TiReSi (P-62m), +2% strain applied along the [0001] axis | optB88-vdW | DOS within ~0.2 eV of E_F 0.263 states/eV per atom | E_strain 4.452 meV per atom | axial stress under uniaxial loading (tensile positive) 4.852 GPa
Li5TaS5 (C2/m) | PBE (remark: doubtful) | m_e* 0.42 mₑ